Calculated properties

Crystal  Space group  Case  Functional  Remark  Result
the aqueous cleavage of the Ge-O bond of Ge(OH)3-OGeH3 (a cluster model of GeO2) by HF2⁻  -  3 further explicit waters, etchant at 1 mol/L, associative path  LC-ωPBE-D3(BJ)/SMD//B3LYP-D4  this method missed its lab check  Gibbs free energy of the product complex relative to the separated reactants at 25 °C 2.9 kJ mol⁻¹
the gas-phase ion-pair formation e⁻ + SiF(OH)3 → SiF(OH)2⁺ + OH⁻ + e⁻  -  -  ωB97M-V//ωB97X-D3(BJ)  not checked against measurements  thermochemical reaction threshold ΔE(0 K) 11.53 eV
amorphous In-Ga-Zn-O (In:Ga:Zn = 5:1:3)  -  O atom (bonded to 3 In; 3.38 Å from the defect) at an O vacancy (charge 0; the missing O was bonded to 2 In, 1 Ga and 1 Zn; nearest metals In at 1.6 Å, In at 2.0 Å, Zn at 2.5 Å, Ga at 2.8 Å and Zn at 3.6 Å)  LAK on r2SCAN geometries  such values missed their lab check; a learned potential made the glass  C_Q(¹⁷O) 5.49 MHz
amorphous InGaZnO4 (a-InGaZnO4)  -  O atom (bonded to 2 In and 1 Ga; 3.29 Å from the defect) at an O vacancy holding two H (charge +2; as one H on metal and a hydroxyl; the missing O was bonded to 2 In, 1 Ga and 1 Zn; nearest metals In at 2.0 Å, Zn at 2.1 Å, Ga at 2.3 Å, In at 2.8 Å and Zn at 3.2 Å)  r²SCAN  not checked against measurements; a learned potential made the glass; without the cell's charged background, about 0.2 eV higher per unit of positive charge; with the core hole its sign may differ  initial-state oxygen 1s core-electron binding energy minus its mean value in the film without defects 0.23 eV; change in the atom's initial-state O 1s binding energy on introducing the defect 0.06 eV
O vacancy at the 180° domain boundary on the (100) plane in polar Pca2₁ HfO2  -  with the tetragonal pattern kept and the polar layers in register, charge +2, defect at (0.25, 0.75, 0.25) of the non-polar parent's cell, 3-fold O site, one defect per 51 Å² of wall  r2SCAN+rVV10  not checked against measurements; the defect changes its form as the wall passes; uncorrected for its images' field, which can attract the wall  magnitude of ΔE between the domains on either side of the wall 0.007 eV
single N atom on a freestanding h-BN monolayer with one B vacancy  -  at the transition state for passing through  HSE06-D3(BJ) on r2SCAN+rVV10 geometries  changing places with one of the sheet's atoms may be far easier  computed Γ-point energy gap Eg in a supercell with 71 sheet atoms 3.10 eV
bare TiN(100)  -  C atom (bonded to 2 H and 2 C; one of 2 alike) of intact adsorbed tricarbonyl(1,3-cyclohexadiene)ruthenium, coverage 0.86 per nm²  r2SCAN ΔSCF on r2SCAN+rVV10 geometries  its lab check passed, but had no case like this; the hole is probably overscreened in this small cell; a charge-transfer final state, so the main line may lie higher  C 1s core-level binding energy relative to EF (calibrated against one experimental peak) 285.66 eV
β-gallia  -  Mg_Ga–V_O, charge +1, on the O site with 4 Ga at 1.87 to 2.08 Å and the Ga site with 6 O at 1.94 to 2.08 Å, atom: Mg with 5 O at 1.91 to 2.11 Å, part of the defect  r2SCAN ΔSCF  such values missed their lab check, which had only other elements; the frozen core may make Mg's shifts 10 to 20% too large  Mg 2p core-level binding energy shift relative to substitutional Mg on the Ga site in charge state -1 1.04 eV; initial-state component of the Mg 2p XPS chemical shift, referenced to magnesium substituting for gallium in the -1 charge state 1.01 eV; final-state contribution to the Mg 2p core-level shift relative to Mg on the Ga site in charge state -1 0.03 eV
tetragonal (P42/nmc) Hf0.5Zr0.5O2 with Sm on 18.8% of the cation sites and compensating vacancies on 4.69% of the O sites  -  stress-free, one quasi-random Hf13Zr13Sm6O61 cell  r2SCAN+rVV10  not checked against measurements; the tetragonal cell is distorted, and is tetragonal only on average; nearer to cubic than to tetragonal  isotropic aggregate bulk modulus, (KV + KR)/2 210 GPa; shear modulus (Voigt–Reuss–Hill average) 86 GPa
otherwise H-covered Si(110)  -  band of the twist of SiH2 bonded to Cl and Si (one mode per cell) at the reacting site after the step SiH2Cl2(g) → SiH2Cl* + Cl* (at two bonded surface atoms (bare Si and bare Si)), 1.3 nm² cell  r2SCAN+rVV10  the product may have lower forms  harmonic wavenumber 714 cm-1; harmonic wavenumber with deuterium substituted for hydrogen 513 cm-1
AlN(10-10), with one NH2 on each top Al and one H on each top N, after replacing 6.5 NH2 per nm² by F  -  0.93 nm² cell  RPBE//r2SCAN+rVV10  -  change in vacuum level on surface modification, aligned to the potential in the slab interior 2.42 eV
tetragonal Nb4N3  I4/mmm, tetragonal  migration of the Nb vacancy, self-diffusion, rich limits set by the pure elements or spontaneous vacancies, ignoring other compounds  r²SCAN  this method missed its lab check; diffusion in real samples may be far faster  activation energy of diffusion with equilibrium vacancies, Nb-rich 4.84 eV; activation energy of diffusion with equilibrium vacancies, N-rich 3.21 eV
gas-phase electron-impact dissociative ionization e + MoO2HCl → MoO2Cl⁺ + H + 2e  -  -  CCSD(T)//ωB97X-D3(BJ)  not checked against measurements; some of this molecule's thresholds have a large triples correction  thermochemical reaction threshold ΔE(0 K) 12.27 eV
adsorbed WCl6 on tetragonal WSi2(112) (Si termination, 18.5 W/nm² preadsorbed)  -  1.24 nm² cell  optB88-vdW//rev-vdW-DF2  the same calculation in rev-vdW-DF2 missed its lab check on clean surfaces; an adsorbed state may be short-lived; it may split as it lands; the layer is metastable  ΔE_ads (negative for stable adsorption) -5.63 eV
the aqueous cleavage of the Si-H bond of SiF3-H by HF2⁻  -  3 further explicit waters, etchant at 1 mol/L, associative path  LC-ωPBE-D3(BJ)/SMD//B3LYP-D4  this method missed its lab check  complexation free energy at 25 °C (reactant complex minus separated reactants) 32.9 kJ mol⁻¹; relative Gibbs energy of intermediate 1 (adduct, 25 °C, separated reactants = 0) -18.2 kJ mol⁻¹; relative free energy ΔG of transition state 2 (Si–F bond making accompanied by 2 H transfers) at 25 °C with the separated reactants taken as zero 2.6 kJ mol⁻¹; ΔG(IM2) relative to isolated reactants (adduct, T = 25 °C) -7.9 kJ mol⁻¹; Gibbs energy of the third transition state relative to the separated reactants (Si-H breaks and H transfer, 25 °C) 7.8 kJ/mol; Gibbs free energy of the product complex relative to the separated reactants at 25 °C -129.4 kJ mol⁻¹
V_O defect in the interface region of a-SiO2 on a-InGaZnO4  -  0.3 Å into the amorphous SiO2 from interface 1  r²SCAN  one site in one model; a metastable level in HSE06; the same calculation in HSE06 missed its lab check  ε(+1/0) − E_VBM, a-InGaZnO4 1.47 eV
reaction AlCpI2* → AlI2* + (Cp)* on Al/Rh-terminated RhAl(110)  -  -  harmonic transition-state theory on r2SCAN+rVV10//rev-vdW-DF2  the same calculation in rev-vdW-DF2 missed its lab check on barriers; close to its periodic image, so may depend on the cell's size; the barrier may be far too high, as the path may not begin at the reactant's lowest pose; only an estimate, as no saddle converged  200 °C forward rate constant, log10(k/s⁻¹) -1.0; 300 °C forward rate constant, log10(k/s⁻¹) 1.7; 400 °C forward rate constant, log10(k/s⁻¹) 3.7; common logarithm of the reaction probability per molecule striking the surface from the gas at 300 °C 0.0
the reaction CH3CH2CH3* → CH3CHCH3* + H* on Co/Si-terminated CoSi(100)  -  -  harmonic transition-state theory on RPBE//rev-vdW-DF2  the reactant is unbound in this method, so this means little  200 °C forward rate constant, log10(k/s⁻¹) 3.0; 300 °C forward rate constant, log10(k/s⁻¹) 4.5; 400 °C forward rate constant, log10(k/s⁻¹) 5.6
indium gallium oxide (amorphous, 3 In per 1 Ga)  -  In atom (bonded to 6 O; 2.96 Å from the defect) at an O vacancy holding two H (charge +2; as one H on metal and a hydroxyl; the missing O was bonded to 1 In and 2 Ga; nearest metals Ga at 1.7 Å, Ga at 2.2 Å, In at 2.4 Å, In at 3.2 Å and Ga at 3.4 Å)  LAK on r2SCAN geometries  such values missed their lab check, which had only other elements; a learned potential made the glass; includes a lasting rearrangement of the glass  ¹¹⁵In NQCC (C_Q) 212 MHz
CH2C(O)O adsorbed on Ir(211)  -  -  rev-vdW-DF2  -  net QTAIM charge on the adsorbate -0.70 e; Δφ on adsorption at 1.09 nm² per adsorbate -0.11 eV; highest harmonic vibrational frequency of the adsorbate 3063 cm-1
step HCOOH* + O* → HCOO* + OH* on Mo(110) with a preadsorbed O coverage of 10.7 nm⁻²  -  1.12 nm² cell  harmonic transition-state theory on rev-vdW-DF2  this method missed its lab check on clean surfaces' barriers; the layer has a lower arrangement that the search missed  log10 of the site-normalized backward rate constant in s⁻¹ at unit coverages, 300 °C 6.7
Sb adatom on free-standing 1L 1H-WS2 with one V_W point defect  -  -  HSE06+rVV10 on r2SCAN+rVV10 geometries  not checked against measurements; assumes that the spin changes freely; leaving the opening costs more  through-plane migration barrier across the sheet from the deepest site 2.82 eV
gas-phase reaction AlCl3(NMe3) → AlCl3 + NMe3  -  -  ωB97M(2)//PBE0-D3(BJ)  this method missed its lab check  bond dissociation enthalpy (BDE) at 298 K 185.7 kJ mol⁻¹
acac(ads) + H2O(ads) → Hacac(ads) + OH(ads) on Ru(0001)  -  Hacac: acetylacetone (enol), acac: acetylacetonate  optB88-vdW//rev-vdW-DF2  not checked against measurements  energy change of the surface reaction, each species adsorbed on its own 0.06 eV
H-terminated Si0.5Ge0.5(100)-(2×1) with one H per dimer atom  -  etch step (*Si)2SiF2 + HF(g) → (*Si)SiF3 + *SiH (HF breaking the Si-Si back bond; once the site has reacted with 1 HF), at the Si that starts bonded to F at 1.60, F at 1.61, Si at 2.34 and Si at 2.35 Å, whose 2.35 Å bond breaks, 1.22 nm² cell  transition-state theory on HSE06-D3(BJ)//r2SCAN+rVV10 with a CCSD(T) cluster correction  r2SCAN+rVV10 missed its lab check on barriers; a lower path may exist; one random arrangement of the alloy  log10 of the elementary-step rate per free surface site in s⁻¹ from the gas at p = 1 Torr and T = 25 °C -23.9; log10 of the elementary-step rate per free surface site in s⁻¹ from the gas at p = 1 Torr and T = 250 °C -12.4; log10 of the elementary-step rate per free surface site in s⁻¹ from the gas at p = 1 Torr and T = 600 °C -6.1; log10(k/s⁻¹) for barrier crossing from the adsorbed state at 25 °C -18.0; log10(k/s⁻¹) for barrier crossing from the adsorbed state at 250 °C -5.1
gas-phase ion-pair formation e⁻ + Zr(OiPr)4 → Zr(OiPr)3⁺ + OiPr⁻ + e⁻  -  -  PBE0-D3(BJ)//ωB97X-D3(BJ)  not checked against measurements  thermochemical reaction threshold ΔE(0 K) 8.73 eV
amorphous In-Ga-Zn-O (In:Ga:Zn = 1:4:1)  -  O atom (neighbours Ga at 1.87 Å (which has 4 O), Zn at 1.92 Å (3 O), Ga at 2.08 Å (5 O), Zn at 2.36 Å (4 O); 3.15 Å from the defect) at an O vacancy holding one H (charge 0; as H on metal; the missing O was bonded to 2 Ga and 1 Zn; nearest metals Ga at 1.7 Å, Ga at 2.0 Å, Zn at 2.2 Å, Ga at 3.3 Å and Ga at 3.3 Å)  HSE06 on r2SCAN geometries  a learned potential made the glass; it may ionize in a larger cell; this form is never the stable one in HSE06  site-projected s spin magnetisation (PAW sphere) 0.008 electrons; p-projected spin density integrated over the atomic PAW sphere 0.039 electrons
layer of Co adatoms on the Si-terminated (111) surface of CoSi2  -  1.12 nm² cell  r2SCAN+rVV10//rev-vdW-DF2  not checked against measurements; may include the slab's own magnetism  adlayer formation energy per adsorbate at 2.7/nm², with bulk Co as the reference state -0.11 eV; adlayer formation energy per adsorbate at 5.4/nm², with bulk Co as the reference state 0.11 eV; adlayer formation energy per adsorbate at 8.1/nm², with bulk Co as the reference state 0.29 eV
missing N atom near the interface of a Si4O5N2 film on Si(001)  -  1.7 Å into the amorphous Si4O5N2 from interface 1, at a site bonded to 3 Si, Fermi level at the VBM of Si, against N2 molecules  HISS  one site in one model; not converged with the cell's size; not checked against measurements  E_form(q = -1) 5.72 eV
TiO2 bulk  P42/mnm  etch reaction TiO2(s) + 4 CF3COOH(g) → Ti(CF3COO)4(g) + 2 H2O(g)  r2SCAN+rVV10  -  ΔE_overall per atom removed 0.76 eV
gas-phase formation of Si(CH3)3(OCHO) and HCl from SiCl(CH3)3 and HCOOH by protonolysis  -  -  PW6B95-D3(BJ)//ωB97X-D3(BJ)  the same calculation in ωB97M-V missed its lab check on activation energies  enthalpy barrier at 298 K with respect to the free reactants on the singlet potential energy surface 95.8 kJ mol⁻¹
Sn(NMe2)4 adsorbed on α-cristobalite SiO2(101) with 2.4 OSiMe3 and 2.4 OH per nm²  -  coverage 0.61 per nm², reacted: split into SnC4H12N2 (unbound), C2H6N (on Si) and C3H9N (with CH3 from the surface, unbound), 2 Sn-N bonds opened  RPBE-D3//r2SCAN+rVV10  not checked against measurements; one of several forms of this termination; other products may be lower  adsorption energy of the reacted state relative to the gas-phase molecule (negative if exothermic) -1.60 eV